{"formula": "cubic RhRuScZr", "sg": "F-43m", "xc": "DFT (r2SCAN)", "λ at the reflectance dip [nm]": 420, "minimum reflectance of the dip [%]": 39}
{"formula": "monoclinic Hf2Pd3", "sg": "C2/m", "xc": "DFT (r2SCAN)", "λ at the reflectance dip [nm]": 540, "minimum reflectance of the dip [%]": 37}